Calculated properties

CaP$_{2}$O$_{6}$ (space group Cc), S$_{\mathrm{O}}$, Wyck. 4a, frac. coords. 0.32 0.4 0.37; r2SCAN with HSE06 band edges (remark: further charges may be stable); trap level E$_{t}$ − E$_{v}$ (+1/+2) 1.27 eV; trap depth E$_{c}$ − E$_{t}$ (+1/+2) 6.42 eV; trap level E$_{t}$ − E$_{v}$ (0/+1) 1.49 eV; trap depth E$_{c}$ − E$_{t}$ (0/+1) 6.21 eV
K$_{3}$Lu(PO$_{4}$)$_{2}$ (space group P$\bar{3}$), neutral V$_{\mathrm{P}}$, P-rich growth conditions; DFT (r2SCAN); defect formation energy (no ionic relaxation) 17.10 eV; total moment difference (final − initial) 1 μB
(011) Mn$_{2}$CoGa surface (space group Imm2), outermost layer half a layer of Mn, subsurface Mn and Co; DFT (r2SCAN); workfunction 3.84 eV
HfTi$_{3}$O$_{8}$ (space group P$\bar{1}$), O$_{\mathrm{i}}$; r2SCAN with HSE06 band edges; emission bandwidth at 300 K for electron capture by a center of charge -1 0.75 eV
RhSn$_{2}$ (space group Cmce), Rh_Sn–Sn_Rh double antisite, charge: 0; DFT (r2SCAN); formation energy of a close antisite pair 2.88 eV
Sr2MnReO6 (space group P21/c); DFT (r2SCAN); total magnetic moment per atom 0.36 μB/atom [measured: saturation moment per atom 0.28 μB (double perovskite, 4.2 K, at 5 T)]
ZrGeTe$_{4}$ (space group Cmc2$_{1}$), N$_{\mathrm{Te}}$, 4a (0, 0.22, 0.42), allowed μ$_{i}$ giving the lowest defect ΔH$_{f}$; r2SCAN+rVV10 with HSE06 band edges; formation energy E$_{f}$ of the defect with charge 0 for a Fermi level at the top of the valence band 2.09 eV; formation energy E$_{f}$ of the defect with charge -1 for a Fermi level at the top of the valence band 2.11 eV; formation energy E$_{f}$ of the defect with charge -3 for a Fermi level at the top of the valence band 4.29 eV
(10$\bar{1}$0) Ir surface (space group P6$_{3}$/mmc), outermost layer Ir, subsurface 2 Ir; DFT (r2SCAN); average surface stress (f$_{xx}$ + f$_{yy}$)/2 (positive in tension) 4.2 N/m
MgTe$_{2}$O$_{5}$ (space group Pbcn), Cl$_{\mathrm{O}}$, 8d site (0.19, 0.21, 0.18); r2SCAN with HSE06 band edges; zero-phonon line (ZPL) for hole capture at q = -1 1.76 eV; lattice reorganization energy λ (h⁺ capture, initial q = -1) 0.93 eV; average phonon energy for hole capture in charge state -1 49 meV; lower-bound Huang-Rhys factor for capture of a hole by the defect with charge -1 19.0; classical NMP hole-capture barrier (initial charge state -1) 0.19 eV; luminescence peak if a centre of charge -1 captures a hole radiatively 0.83 eV
Mg$_{0.733}$Ca$_{0.267}$CN$_{2}$ (space group R$\bar{3}$m), random substitutional alloy; DFT (r2SCAN); mixing energy per atom (ΔE$_{mix}$) 17.3 meV atom⁻¹; regular solution parameter Ω 0.353 eV per shared site; mass density 2.42 g/cm³; V/V$_{Vegard}$ − 1 -0.2 %
Mg$_{4}$SnSe$_{6}$ (space group Cc), Sn$_{\mathrm{Mg}}$, Wyck. 4a, frac. coords. 0.13 0.1 0.79; r2SCAN+rVV10 with HSE06 band edges (remark: further charges may be stable); number of unpaired spins in charge state +2 0.00; number of unpaired spins in charge state +1 1; number of unpaired spins in charge state 0 0.00
Ba2MgBiSb (space group Cmc21), C on Sb's site; hybrid DFT (HSE06); trap level E$_{t}$ − E$_{v}$ (0/+1) 0.25 eV; trap depth E$_{c}$ − E$_{t}$ (0/+1) 0.94 eV; trap level E$_{t}$ − E$_{v}$ (−1/0) 0.71 eV; trap depth E$_{c}$ − E$_{t}$ (−1/0) 0.49 eV